Simulation summary

Calculations on a nanosheet of Cl7Nb3Te (P-3m1) (1L nanosheet) with rVV10 (remark: doubtful) yield an electron affinity (EA) of 4.8 eV.
With HSE06, we obtain for the (11-20) surface of LaSSeTl (R3m) (d_slab = 10.7 Å) an electron affinity (EA) of 2.4 eV.
Calculations on a nanosheet of Hf2Se8SnV (P2/m) (1L nanosheet) with HSE06+D3(BJ) (remark: not the ground state; doubtful) yield an electron affinity (EA) of 5.4 eV.
Calculations on the (100) surface of AsIn3SSe2 (Pmn2_1) (d_slab = 6.2 Å) with r2SCAN+D3(BJ)-ATM yield an electron affinity (EA) of 4.4 eV.
With HSE06+D3, we obtain for a nanosheet of Ga2Se5 (C2/m) (2 monolayers) an electron affinity (EA) of 3.7 eV.
With rVV10, we obtain for a sheet of USbAsO6 (Cm) (2 layers) (remark: doubtful) an electron affinity (EA) of 4.5 eV.
Calculations on the (11-20) surface of AlLuMgO4 (R3m) (d_slab = 8.4 Å) with HSE06 yield an electron affinity (EA) of 1.6 eV.
With r2SCAN, we obtain for the (100) surface of CaCu2GeSe4 (I-42m) (d_slab = 15.2 Å) an electron affinity (EA) of 3.9 eV.
With HSE12, we obtain for the (100) surface of AcBrO (P4/nmm) (d_slab = 10.7 Å) an electron affinity (EA) of 1.3 eV.
Calculations on the (11-20) surface of F6GaIn (R-3) (d_slab = 5.2 Å) with PBEsol yield an electron affinity (EA) of 6.0 eV.
With HSE12+SOC, we obtain for the (010) surface of SrHOI (Pnma) (8.4 Å film) an electron affinity (EA) of 1.3 eV.
With HISS, we obtain for the (100) surface of In3GaAlSb5 (Imm2) (4.5 Å film) an electron affinity (EA) of 3.7 eV.